Simulation summary

[r2SCAN] Ca6AlSbO2 in P4/mmm, (001) surface: E_surf = 0.85 J/m2